Computed values

Formula	Space group	Case	Functional	Remark	Result	measured
LuIn3	Pm-3m	-	DFT (PBE)	-	Drude ħω_p (rms average over x, y and z) 6.494 eV; bulk resistivity × MFP, directional mean 11.15 10⁻¹⁶ Ω m²; Poisson's ratio from the Hill-averaged bulk and shear moduli 0.310; longitudinal acoustic velocity (polycrystalline average) 3.130 km s⁻¹; S-wave velocity of the polycrystalline material 1.641 km s⁻¹; Debye characteristic temperature from elastic data 188.1 K	Debye temperature = 151 K (AuCu3 type, single crystal, Bloch-Grüneisen fit to resistivity)
Sr3ReH7	P63/mmc	uniaxial strain ε = +1.5% along [0001]	AM05	-	CBM effective mass 0.95 mₑ	-
ordered Sn0.3Si0.7	R3m	biaxial ε∥ = -2.4%, (0001) plane	HSEsol	-	calculated minimum direct band gap 0.950 eV	-
InGaAl2N4	P3m1	-	DFT (PBEsol)	-	CBM effective mass 0.20 mₑ	-
Cu6GaPb	Pmm2	-	DFT (PBEsol)	-	density of states within about 0.2 eV of the Fermi energy 0.293 states/eV per atom	-
LaPtSb	F-43m	-	PET-OMat-S (machine-learned potential)	-	volume per atom 26.9 A^3/atom	-
TaNbV2O10	Pm	-	DFT (PBEsol)	-	volume per atom 12.9 A^3/atom	-
HfTiWN3	P3m1	-	optB86b-vdW	doubtful: it includes the strain energy of another functional's geometry	formation energy from the elements -1.31 eV atom⁻¹	-
ReWS3Se	P3m1	-	TPSS	-	density of states within about 0.2 eV of the Fermi energy 0.411 states/eV per atom	-
Pd2CoNi	P3m1	-	MACE-MPA-0 (machine-learned potential)	-	G_Hill 60.70 GPa; Hill-averaged Young's modulus 162.2 GPa; single-crystal elastic constant C11 262.9 GPa; single-crystal elastic constant C12 143.9 GPa; single-crystal elastic constant C13 101.0 GPa; single-crystal elastic constant C33 269.2 GPa	-
AgBi2S3Br	P21/m	-	MS2	-	calculated band gap Eg 0.79 eV	-
ordered W0.5Mo0.5O3	P4/mmm	at a pressure of 10 GPa	DFT (PBEsol)	-	relative change in volume ΔV/V0 -3.880 %	-